Simulation summary

With r2SCAN+rVV10, we obtain for the thallium vanadium oxide TlV₃O₉ [Cc, #9] a density of 3.82 g/cm³, an energy above competing phases of 34 meV/atom and a cohesive energy of 5.43 eV/atom.
With r2SCAN+U, we obtain for the sodium copper oxide Na₄Cu₂O₃ [Cmcm, #63] a density of 3.69 g/cm³ and an energy above competing phases of 26 meV/atom.